Computed values

Task: estimate the r²SCAN on r²SCAN+rVV10 geometries result for a surface Ga atom (bonded to 3 N, and to O of the adsorbate; 0.1 Å below the adsorbate-free surface's top heavy atom; one of 2 alike) beside reacted H2O2 (split into HO2 (on Ga) and H (on N)) on bare GaN(10-10) (coverage 1.01 per nm²) (remark: other products may be lower).
Answer: ground-state Bader charge of Ga 1.63 e, final-state Bader charge of Ga, including the core-hole charge 1.93 e and initial-state ΔBE(Ga 2p3/2) range across like atoms (max − min) 0.07 eV

Q: What does DFT (r2SCAN) give for a Ga dopant on a C site in tantalum hemicarbide (Ta2C) (space group No. 164)?
A: The Bader charge on Ga is -1.11 e, the Ga site moment, m(Ga) is 0 Bohr magnetons, the relaxation volume is 12.6 Å3 and the minimum Ga-Ta distance is 2.38 angstrom.

Q: What does DFT (r2SCAN) give for a pair made of an O interstitial and a Ti dopant on a Ga site in beta-gallium oxide (+1 charge state, on the gallium site coordinated by 6 O at 1.94 to 2.07 Å and the oxygen site coordinated by 3 Ga at 1.84 to 1.94 Å)?
A: The Bader charge of one Ga atom 2.7 Å from the defect center is 1.95 e, the Bader charge of one Ga atom 2.8 Å from the defect center is 1.92 e, the mean Bader charge per atom for 2 O atoms lying 2.9 Å from the defect center is -1.27 e, the Bader charge of one Ga atom 3.0 Å from the defect center (lower value of the 2 types at that distance) is 1.92 e, the net Bader charge of one gallium atom located 3.0 Å from the center of the defect, for the higher-valued of 2 kinds of site there is 1.99 e and the Bader charge of one O atom 3.0 Å from the defect center is -1.29 e.

Task: estimate the r²SCAN on r²SCAN+rVV10 geometries result for a surface Ga atom (bonded to 3 O, and to N of the adsorbate; 1.0 Å below the adsorbate-free surface's top heavy atom) beside the adsorbed product of the step O-Ta(NMe2)4* + H2O → O-Ta(NMe2)3(OH)* + HNMe2 (earlier: Ta(NMe2)5 binds at O-H and loses NMe2 as HNMe2) on amorphous InGaZnO4 surface with OH at an areal density of 6.9 nm⁻² (at a coverage of 0.86/nm²) (remark: one small patch, and a learned potential made the glass; the surface is metastable, as it has a lower form; the product may have lower forms).
Answer: ground-state Bader charge of Ga 1.84 e and final-state Bader charge of Ga, including the core-hole charge 2.20 e

Task: estimate the DFT (r2SCAN) result for a pair made of an interstitial Li atom and a Si dopant on an As site in ZB gallium arsenide (q = 0).
Answer: mean Bader charge per atom for 3 Ga atoms lying 2.3 Å from the defect center 0.46 e, mean Bader charge per atom for 3 As atoms lying 3.2 Å from the defect center -0.81 e, Bader charge of one Ga atom 3.6 Å from the defect center 0.54 e, mean Bader charge per atom for 3 Ga atoms lying 3.8 Å from the defect center 0.63 e, Bader charge of one As atom 4.2 Å from the defect center -0.66 e and mean Bader charge per atom for 3 As atoms lying 5.0 Å from the defect center -0.67 e

Q: What does DFT (r2SCAN) give for Be on Ga's site next to S on As's site in CuAu-I ordered InGaAs2 (space group P-4m2) (In and Ga in alternate (001) planes (the real alloy is mostly random), charge 0)?
A: The mean Bader charge per atom for 2 Ga atoms lying 4.3 Å from the defect center is 0.68 e and the mean Bader charge per atom for 2 As atoms lying 5.4 Å from the defect center is -0.69 e.

Q: What does DFT (r2SCAN) give for Ga on Ti's site in Ti2AlC (space group P63/mmc)?
A: The Bader charge on Ga is 0.40 e, the Ga site moment, m(Ga) is 0 Bohr magnetons, the relaxation volume is -1.2 Å3 and the minimum Ga-C distance is 2.20 angstrom.

Task: estimate the DFT (r2SCAN) result for vacancy-mediated migration of Ga in RuTi (space group No. 221) (substitutional on the Ti site, paired with V_Ti).
Answer: net atomic charge of Ga from Bader analysis, lowest-energy state 0.25 e, μ(Ga) in the lowest-energy state 0 Bohr magnetons, ΔV_rel (ground state) -8.2 Å3, shortest Ga-Ru distance in the lowest-energy state 2.67 angstrom and shortest Ga-Ti distance in the lowest-energy state 3.00 angstrom

Q: What does DFT (r2SCAN) give for a S dopant on a Sb site in zinc-blende gallium antimonide (q = +1)?
A: The mean Bader charge per atom for 2 Ga atoms lying 2.5 Å from the defect center is 0.47 e, the mean Bader charge per atom for 2 Ga atoms lying 2.6 Å from the defect center is 0.47 e and the mean Bader charge per atom for 11 Sb atoms lying 4.3 Å from the defect center is -0.31 e.

Q: What does DFT (r2SCAN) give for an added Ga atom in diniobium nitride (Nb2N) (space group No. 162) (on a N site, having kicked out the N atom)?
A: The Bader charge on Ga is -1.07 e, the Ga site moment, m(Ga) is 0 Bohr magnetons, the relaxation volume is 18.4 Å3, the minimum Ga-Nb distance is 2.38 angstrom and the minimum Ga-N distance is 2.74 angstrom.

Q: What does DFT (r2SCAN) give for a Ga dopant on a Si site in cobalt disilicide (CoSi2) (space group No. 225)?
A: The Bader charge on Ga is 0.49 e, the Ga site moment, m(Ga) is 0 Bohr magnetons, the relaxation volume is 3.3 Å3, the minimum Ga-Co distance is 2.37 angstrom and the minimum Ga-Si distance is 2.67 angstrom.

Task: estimate the DFT (r2SCAN) result for an excess Ga atom in non-crystalline Ti42Si8N50 (optimized from starting points in the largest free-volume pockets, avg. over sites) (remark: a learned potential made the glass).
Answer: electrons lost by Ga at its resting site (Bader analysis) 0.27 e, VB(Ga), relaxed site 16.9 Å3, local moment on the Ga atom at its resting site 0 Bohr magnetons and nearest-neighbor distance of Ga in the relaxed structure 2.11 angstrom